First-principles data

| Formula | experiment | Theory | Average electron effective mass [m₀] |
|---|---|---|---|
| chalcopyrite CdSnP2 | electron mass = 0.036 m_e (chalcopyrite, 300 K) | r2SCAN, without spin-orbit coupling, over all directions | 0.08 |